Calculated properties

Substitutional F on the C site at the Si core of the basal 90° Shockley partial dislocation in carborundum (SiC) [P6_3mc] (4H polytype, Burgers vector 1/3⟨1-100⟩, line along ⟨11-20⟩, glide plane (0001), core structure: glide set, with the single-period reconstruction, one defect per 12.3 Å of line) was studied in r²SCAN, where its nearest-neighbor distance of F at the dislocation core, charge state +1 equals 1.71 angstrom, its Löwdin charge on F at the dislocation core in charge state +1 equals -0.43 e, its distance of the lowest-energy site from the dislocation core centre, charge state +1 equals 1.1 angstrom and its percentage excess in Voronoi volume, in the pristine core, at its preferred site in charge state +1 equals -0.3 %.